Relaxed structures from a DFT study of the C vacancy at the 90° Shockley partial in C (Fd-3m)

They can include metastable forms and reference structures, such as a clean host or a free molecule. Learned potentials proposed many of the starting structures, and made any amorphous part.

The defect in the dipole's cell (C575, charge -1, net moment 1 μB), relaxed in r2SCAN:
575
Lattice="12.3639 -12.4029 0.0097 13.8274 12.4029 -0.0127 0 0 10.0687" pbc="T T T"
C 12.915 -10.569 0.024
C 14.33 -10.038 0.022
C 9.904 -8.523 0.02
C 14.273 -8.495 0.014
C 11.357 -7.993 0.017
C 15.696 -7.965 0.008
C 6.919 -6.464 0.015
C 11.337 -6.44 0.012
C 15.684 -6.441 0.004
C 8.393 -5.926 0.007
C 12.797 -5.925 0.009
C 12.821 -4.379 0.006
C 14.288 -3.873 0.001
C 5.399 -3.849 0.006
C 9.898 -3.841 0.006
C 22.785 -2.383 0.017
C 9.963 -2.287 0.007
C 20.006 -1.989 0.025
C 2.352 -1.814 0.022
C 11.483 -1.788 0.004
C 24.029 -0.283 0.019
C 2.188 -0.247 0.04
C 11.638 -0.243 0.014
C 22.512 0.212 0.028
C 0.695 0.265 0.027
C 4.978 0.316 0.049
C 13.129 0.26 -0.001
C 13.264 1.805 0.002
C 22.342 1.772 0.027
C 4.832 1.891 0.008
C 9.001 1.93 0.016
C 19.283 2.201 0.032
C 14.758 2.31 -0.003
C 23.793 2.328 0.016
C 10.435 2.378 0.004
C 19.277 3.801 0.018
C 10.488 3.904 0.002
C 14.823 3.857 0
C 20.758 4.35 0.011
C 11.935 4.398 0.001
C 16.309 4.359 0.001
C 11.952 5.932 0.003
C 16.32 5.919 0.002
C 9.075 6.444 0.007
C 13.398 6.443 0.002
C 17.79 6.44 0.005
C 9.063 7.958 0.016
C 13.375 7.987 0.004
C 17.766 8.008 0.001
C 10.481 8.486 0.007
C 14.814 8.507 0.003
C 14.746 10.054 0.006
C 11.824 10.557 0.007
C 8.779 0.447 0.172
C 7.274 0.458 0.842
C 6.947 1.944 1.138
C 17.84 -6.44 1.25
C 7.662 -3.813 1.236
C 16.52 -2.357 1.249
C 7.674 -2.233 1.204
C 17.981 -1.895 1.245
C 9.267 -1.739 1.248
C 18.239 -0.358 1.192
C 13.815 -0.264 1.249
C 15.324 0.237 1.228
C 15.468 1.779 1.247
C 17.001 2.265 1.246
C 8.329 2.476 1.246
C 5.481 4.458 1.229
C 10.74 -10.583 1.282
C 12.168 -10.05 1.281
C 12.104 -8.504 1.275
C 16.423 -8.471 1.261
C 9.148 -8.021 1.278
C 13.541 -7.982 1.272
C 9.13 -6.447 1.27
C 13.524 -6.44 1.267
C 19.284 -5.953 1.259
C 6.18 -5.939 1.273
C 10.603 -5.923 1.27
C 14.97 -5.926 1.263
C 19.285 -4.451 1.264
C 10.62 -4.363 1.267
C 14.995 -4.391 1.26
C 6.169 -4.347 1.262
C 12.106 -3.859 1.265
C 16.448 -3.897 1.255
C 20.709 -3.936 1.295
C 20.665 -2.4 1.299
C 3.124 -2.321 1.279
C 12.177 -2.312 1.264
C 22.06 -1.872 1.286
C 4.585 -1.762 1.286
C 13.671 -1.807 1.256
C 21.878 -0.372 1.288
C 4.433 -0.2 1.346
C 9.52 -0.189 1.31
C 2.886 0.292 1.309
C 10.98 0.283 1.28
C 24.722 0.251 1.268
C 19.983 1.674 1.332
C 11.107 1.833 1.266
C 2.709 1.855 1.273
C 21.542 2.24 1.287
C 12.574 2.33 1.261
C 4.098 2.402 1.261
C 17.043 3.828 1.255
C 21.499 3.826 1.273
C 12.64 3.873 1.26
C 8.347 3.961 1.255
C 18.537 4.331 1.272
C 9.785 4.429 1.259
C 14.107 4.379 1.258
C 9.796 5.942 1.263
C 14.125 5.926 1.26
C 18.536 5.92 1.265
C 11.231 6.448 1.261
C 15.586 6.44 1.26
C 11.212 7.979 1.263
C 15.562 7.995 1.261
C 12.638 8.5 1.262
C 17.017 8.527 1.261
C 12.573 10.042 1.262
C 13.989 10.57 1.262
C 13.841 12.14 1.264
C 19.792 0.132 1.554
C 7.372 -0.158 2.317
C 17.477 0.177 2.44
C 6.205 2.469 2.434
C 12.921 -10.567 2.539
C 14.333 -10.035 2.539
C 9.909 -8.521 2.536
C 14.275 -8.494 2.531
C 11.36 -7.991 2.533
C 15.699 -7.969 2.524
C 6.919 -6.463 2.532
C 11.339 -6.439 2.529
C 15.687 -6.443 2.521
C 8.392 -5.922 2.525
C 12.799 -5.924 2.526
C 17.124 -5.939 2.513
C 12.822 -4.379 2.522
C 17.139 -4.428 2.516
C 8.396 -4.338 2.513
C 18.578 -3.961 2.519
C 14.289 -3.872 2.517
C 5.431 -3.818 2.526
C 9.893 -3.834 2.526
C 18.6 -2.476 2.527
C 22.8 -2.389 2.534
C 9.946 -2.276 2.529
C 14.363 -2.33 2.512
C 5.387 -2.22 2.518
C 2.345 -1.816 2.534
C 11.477 -1.785 2.528
C 15.834 -1.835 2.502
C 7.021 -1.698 2.452
C 15.986 -0.289 2.478
C 24.054 -0.282 2.522
C 2.183 -0.246 2.544
C 11.631 -0.242 2.541
C 22.541 0.216 2.511
C 0.704 0.266 2.532
C 13.132 0.262 2.521
C 17.693 1.726 2.519
C 13.267 1.806 2.516
C 22.353 1.777 2.53
C 4.807 1.941 2.527
C 8.969 1.879 2.514
C 14.761 2.309 2.509
C 23.801 2.331 2.527
C 10.42 2.355 2.521
C 19.274 3.807 2.548
C 10.479 3.893 2.517
C 14.825 3.857 2.513
C 6.202 3.965 2.47
C 11.931 4.392 2.517
C 16.312 4.36 2.514
C 20.76 4.351 2.531
C 7.632 4.455 2.505
C 11.95 5.928 2.518
C 16.323 5.923 2.516
C 7.637 5.956 2.514
C 9.077 6.446 2.522
C 13.397 6.441 2.518
C 17.797 6.447 2.52
C 9.068 7.958 2.532
C 13.375 7.984 2.518
C 17.776 8.025 2.517
C 10.488 8.482 2.523
C 14.813 8.505 2.518
C 14.745 10.052 2.519
C 11.836 10.555 2.52
C 19.974 -1.938 2.636
C 8.826 0.318 2.552
C 19.279 2.215 2.573
C 5.027 0.444 2.7
C 19.682 -0.447 2.982
C 6.52 0.452 3.377
C 18.165 -0.445 3.61
C 15.312 0.241 3.75
C 6.85 1.932 3.67
C 5.484 4.454 3.749
C 10.744 -10.585 3.799
C 12.171 -10.051 3.798
C 12.105 -8.504 3.793
C 16.422 -8.465 3.788
C 9.159 -8.006 3.795
C 13.541 -7.982 3.79
C 9.136 -6.441 3.786
C 13.523 -6.441 3.785
C 17.843 -6.44 3.77
C 6.178 -5.939 3.788
C 10.606 -5.92 3.786
C 14.968 -5.928 3.78
C 19.285 -5.949 3.781
C 6.168 -4.35 3.782
C 10.622 -4.363 3.783
C 14.991 -4.396 3.777
C 19.291 -4.447 3.788
C 20.724 -3.955 3.811
C 12.107 -3.858 3.78
C 16.438 -3.904 3.772
C 7.657 -3.814 3.771
C 20.716 -2.45 3.843
C 16.496 -2.377 3.768
C 3.115 -2.33 3.785
C 12.181 -2.313 3.779
C 7.666 -2.229 3.752
C 17.93 -1.929 3.756
C 22.091 -1.889 3.795
C 4.554 -1.763 3.782
C 13.673 -1.807 3.771
C 9.228 -1.739 3.808
C 13.816 -0.262 3.769
C 21.966 -0.312 3.783
C 4.284 -0.193 3.844
C 24.744 0.249 3.781
C 2.837 0.286 3.812
C 10.932 0.29 3.813
C 11.099 1.833 3.783
C 15.457 1.785 3.766
C 2.705 1.858 3.791
C 12.572 2.328 3.775
C 16.978 2.279 3.764
C 21.591 2.297 3.808
C 4.098 2.418 3.788
C 8.293 2.394 3.756
C 17.034 3.837 3.773
C 8.33 3.923 3.763
C 12.639 3.872 3.775
C 21.527 3.852 3.791
C 18.529 4.344 3.788
C 9.776 4.41 3.774
C 14.107 4.378 3.773
C 9.792 5.931 3.778
C 14.125 5.924 3.775
C 18.532 5.925 3.781
C 11.232 6.438 3.776
C 15.585 6.438 3.775
C 11.217 7.966 3.777
C 15.56 7.992 3.776
C 12.642 8.495 3.777
C 17.013 8.523 3.775
C 12.582 10.038 3.778
C 13.998 10.569 3.779
C 13.859 12.14 3.778
C 9.375 -0.194 3.855
C 20.14 1.723 3.866
C 20.52 0.174 4.021
C 6.427 -0.179 4.832
C 17.542 0.19 4.944
C 14.275 -8.493 5.049
C 15.699 -7.962 5.043
C 11.339 -6.439 5.046
C 15.687 -6.436 5.039
C 8.393 -5.925 5.042
C 12.798 -5.924 5.043
C 17.128 -5.931 5.031
C 12.82 -4.379 5.04
C 17.146 -4.412 5.033
C 8.4 -4.348 5.03
C 14.286 -3.872 5.035
C 18.593 -3.928 5.043
C 5.399 -3.848 5.04
C 9.898 -3.841 5.04
C 18.631 -2.4 5.048
C 22.82 -2.418 5.046
C 5.339 -2.292 5.031
C 9.963 -2.287 5.041
C 14.358 -2.329 5.03
C 11.482 -1.788 5.037
C 15.829 -1.834 5.02
C 6.795 -1.724 4.964
C 15.998 -0.29 4.988
C 24.087 -0.286 5.04
C 11.637 -0.243 5.045
C 22.642 0.191 5.019
C 13.127 0.261 5.029
C 17.7 1.737 5.001
C 13.263 1.806 5.033
C 4.832 1.891 5.043
C 9.001 1.929 5.049
C 14.754 2.312 5.027
C 6.207 2.449 4.967
C 10.435 2.377 5.037
C 19.268 3.814 5.049
C 10.488 3.902 5.035
C 14.821 3.858 5.032
C 6.198 3.954 4.998
C 7.632 4.443 5.019
C 11.935 4.397 5.034
C 16.306 4.361 5.032
C 20.756 4.352 5.045
C 7.638 5.945 5.026
C 11.954 5.93 5.036
C 16.319 5.92 5.035
C 9.079 6.436 5.039
C 13.399 6.442 5.035
C 17.788 6.442 5.038
C 13.378 7.984 5.037
C 17.765 8.009 5.035
C 10.498 8.465 5.035
C 14.816 8.506 5.037
C 14.75 10.053 5.04
C 11.85 10.544 5.038
C 12.921 -10.568 5.06
C 14.333 -10.037 5.057
C 9.91 -8.521 5.056
C 11.361 -7.991 5.052
C 6.919 -6.462 5.05
C 20.074 -1.939 5.139
C 2.354 -1.814 5.056
C 2.192 -0.247 5.076
C 0.705 0.265 5.064
C 4.978 0.316 5.084
C 22.372 1.764 5.061
C 19.262 2.23 5.064
C 23.808 2.331 5.054
C 9.073 7.945 5.052
C 8.78 0.447 5.206
C 20.402 -0.457 5.442
C 7.275 0.457 5.877
C 7.674 -2.233 6.239
C 21.891 -0.447 6.158
C 18.085 -0.323 6.237
C 6.948 1.943 6.172
C 10.746 -10.586 6.319
C 12.171 -10.051 6.317
C 12.105 -8.505 6.311
C 16.423 -8.472 6.295
C 9.145 -8.026 6.312
C 13.541 -7.982 6.307
C 9.127 -6.449 6.304
C 13.523 -6.44 6.302
C 17.84 -6.443 6.284
C 19.283 -5.96 6.292
C 6.178 -5.938 6.307
C 10.601 -5.925 6.305
C 14.969 -5.926 6.297
C 19.288 -4.462 6.3
C 10.618 -4.364 6.301
C 14.991 -4.392 6.293
C 6.168 -4.347 6.296
C 20.719 -3.974 6.337
C 12.104 -3.859 6.299
C 16.442 -3.896 6.289
C 7.661 -3.813 6.27
C 16.502 -2.359 6.282
C 3.124 -2.322 6.315
C 12.174 -2.312 6.298
C 17.949 -1.886 6.284
C 22.109 -1.944 6.306
C 4.585 -1.762 6.321
C 13.665 -1.807 6.29
C 9.267 -1.739 6.283
C 13.805 -0.262 6.282
C 9.521 -0.189 6.344
C 15.299 0.241 6.264
C 24.734 0.246 6.306
C 2.886 0.292 6.346
C 10.981 0.283 6.314
C 11.108 1.833 6.3
C 15.454 1.784 6.281
C 2.709 1.854 6.309
C 21.534 2.215 6.317
C 12.574 2.33 6.295
C 16.981 2.275 6.281
C 4.098 2.402 6.296
C 8.329 2.474 6.28
C 17.034 3.834 6.29
C 21.491 3.817 6.303
C 12.64 3.873 6.294
C 8.348 3.958 6.288
C 18.529 4.34 6.306
C 9.787 4.425 6.293
C 14.107 4.379 6.293
C 5.48 4.456 6.262
C 9.8 5.934 6.297
C 14.125 5.925 6.295
C 18.532 5.924 6.298
C 11.235 6.442 6.297
C 15.585 6.44 6.295
C 11.219 7.969 6.3
C 15.562 7.994 6.296
C 12.643 8.494 6.298
C 17.017 8.527 6.296
C 12.582 10.035 6.298
C 13.994 10.568 6.3
C 13.847 12.138 6.304
C 20.713 -2.48 6.374
C 4.432 -0.2 6.382
C 19.894 1.692 6.361
C 19.524 0.145 6.46
C 7.372 -0.159 7.352
C 17.12 -5.943 7.546
C 17.134 -4.433 7.547
C 8.395 -4.339 7.548
C 18.571 -3.97 7.547
C 18.589 -2.486 7.549
C 14.355 -2.331 7.547
C 15.817 -1.837 7.539
C 7.021 -1.698 7.486
C 15.95 -0.286 7.524
C 24.021 -0.292 7.541
C 17.403 0.182 7.489
C 22.487 0.196 7.522
C 8.97 1.878 7.549
C 14.758 2.31 7.549
C 6.205 2.468 7.469
C 6.202 3.963 7.504
C 7.632 4.451 7.539
C 7.637 5.949 7.548
C 12.918 -10.569 7.576
C 14.331 -10.037 7.574
C 9.902 -8.528 7.569
C 14.273 -8.496 7.565
C 11.356 -7.996 7.567
C 15.697 -7.971 7.559
C 6.917 -6.465 7.565
C 11.337 -6.442 7.563
C 15.684 -6.445 7.555
C 8.39 -5.924 7.558
C 12.796 -5.927 7.56
C 12.819 -4.381 7.556
C 14.284 -3.874 7.552
C 5.431 -3.819 7.561
C 9.892 -3.835 7.56
C 22.808 -2.399 7.576
C 9.946 -2.277 7.564
C 5.387 -2.221 7.552
C 19.97 -1.958 7.647
C 2.344 -1.817 7.571
C 11.476 -1.785 7.563
C 2.18 -0.247 7.583
C 11.63 -0.242 7.577
C 0.697 0.264 7.572
C 8.827 0.318 7.586
C 13.13 0.262 7.56
C 17.662 1.736 7.559
C 13.266 1.806 7.554
C 22.335 1.758 7.555
C 4.807 1.94 7.561
C 19.245 2.234 7.604
C 23.791 2.321 7.557
C 10.421 2.355 7.556
C 19.26 3.811 7.581
C 10.48 3.892 7.553
C 14.824 3.858 7.551
C 20.753 4.346 7.564
C 11.932 4.391 7.554
C 16.309 4.361 7.552
C 11.95 5.927 7.555
C 16.322 5.923 7.553
C 9.081 6.433 7.558
C 13.397 6.44 7.555
C 17.796 6.448 7.556
C 9.074 7.934 7.57
C 13.375 7.983 7.556
C 17.776 8.025 7.553
C 10.491 8.472 7.563
C 14.813 8.505 7.555
C 14.743 10.052 7.557
C 11.836 10.55 7.557
C 5.027 0.443 7.735
C 19.636 -0.469 7.9
C 6.52 0.452 8.412
C 18.156 -0.46 8.611
C 6.85 1.931 8.704
C 10.726 -10.589 8.833
C 12.161 -10.056 8.832
C 12.1 -8.508 8.827
C 16.42 -8.468 8.822
C 9.153 -8.011 8.827
C 13.538 -7.986 8.824
C 9.134 -6.444 8.819
C 13.521 -6.444 8.819
C 17.84 -6.445 8.803
C 19.282 -5.955 8.813
C 6.178 -5.941 8.823
C 10.604 -5.922 8.82
C 14.965 -5.932 8.814
C 19.285 -4.457 8.817
C 6.168 -4.351 8.816
C 10.621 -4.364 8.817
C 14.987 -4.4 8.81
C 20.719 -3.966 8.831
C 12.107 -3.86 8.815
C 16.432 -3.91 8.804
C 7.657 -3.814 8.806
C 16.489 -2.384 8.797
C 3.114 -2.331 8.821
C 12.18 -2.314 8.815
C 7.666 -2.229 8.787
C 17.917 -1.942 8.777
C 22.055 -1.882 8.827
C 4.553 -1.763 8.817
C 13.672 -1.808 8.81
C 9.228 -1.739 8.843
C 13.816 -0.263 8.814
C 21.867 -0.317 8.823
C 15.311 0.239 8.799
C 20.464 0.199 8.837
C 24.695 0.248 8.819
C 2.836 0.286 8.848
C 10.932 0.29 8.849
C 11.099 1.833 8.82
C 15.457 1.784 8.81
C 2.703 1.857 8.825
C 12.572 2.328 8.813
C 16.979 2.278 8.809
C 21.573 2.288 8.833
C 4.097 2.417 8.822
C 8.293 2.394 8.791
C 17.034 3.835 8.813
C 21.519 3.845 8.822
C 8.33 3.923 8.799
C 12.639 3.872 8.812
C 18.529 4.341 8.827
C 9.776 4.409 8.811
C 14.107 4.378 8.811
C 5.482 4.451 8.783
C 9.791 5.93 8.816
C 14.124 5.924 8.812
C 18.532 5.923 8.818
C 11.23 6.441 8.815
C 15.585 6.438 8.812
C 11.212 7.972 8.819
C 15.56 7.992 8.812
C 12.637 8.498 8.816
C 17.012 8.522 8.811
C 12.573 10.043 8.817
C 13.99 10.57 8.817
C 13.837 12.138 8.816
C 20.686 -2.461 8.87
C 4.284 -0.193 8.879
C 9.375 -0.194 8.89
C 20.123 1.694 8.864
C 6.428 -0.178 9.866
C 6.795 -1.724 9.998
C 16.029 -0.298 10.032
C 17.628 0.176 9.979
C 17.732 1.723 10.041
C 6.207 2.449 10.001
C 6.197 3.955 10.033
C 17.122 -5.938 10.064
C 17.138 -4.426 10.064
C 8.4 -4.348 10.064
C 18.572 -3.948 10.069
C 18.621 -2.43 10.059
C 5.34 -2.293 10.065
C 14.363 -2.329 10.067
C 15.84 -1.837 10.057
C 7.631 4.445 10.054
C 7.636 5.948 10.061
